Within harmonic transition-state theory on rev-vdW-DF2, the reaction Si2H6* + F* → SiH3SiH2* + HF* on Ru(0001) precovered with 11.8 F per nm² (1.02 nm² cell) (remark: this method missed its lab check on clean surfaces' barriers; an adsorbed state may be short-lived; only an estimate, as no saddle converged) is found to have a log10 kb (s⁻¹ per site, unit coverages) at 300 °C of -4.6. Within harmonic transition-state theory on r2SCAN+rVV10//rev-vdW-DF2, the bimolecular surface reaction of RhCl(CO)2 and AlH3 adsorbates to AlH3Cl and Rh(CO)2 adsorbates on the (111) face of rhodium (remark: the same calculation in rev-vdW-DF2 missed its lab check on barriers; a ligand is bound by another atom than usual; the slab's lower magnetic state isn't used) is found to have a log10 kb (s⁻¹ per site, unit coverages) at 300 °C of -0.8. Si2H6* dissociation into SiH3SiH2* and H* on the Si-terminated (112) surface of tetragonal MoSi2 with 4.8 preadsorbed Cl atoms per nm² (1.24 nm² cell) was studied in harmonic transition-state theory on RPBE//rev-vdW-DF2 (remark: the surface itself rearranges; the layer rearranges into a higher form than its reference, and a lower one may exist; only an estimate, as no saddle converged), where its log10 kb (s⁻¹ per site, unit coverages) at 300 °C equals 4.1. Within harmonic transition-state theory on optB88-vdW//rev-vdW-DF2, SiH3OC(CH3)(CHC(CH3)(O))* → SiH2OC(CH3)(CHC(CH3)(O))* + H* on Ni/Si-terminated NiSi(010) (axes b < a < c) (remark: the same calculation in rev-vdW-DF2 missed its lab check on barriers; the barrier may be too low, as DFT didn't follow the whole path) is found to have a log10 kb (s⁻¹ per site, unit coverages) at 300 °C of 6.3 and a log10 of the reaction probability per incident gas molecule at 300 °C of 0.0.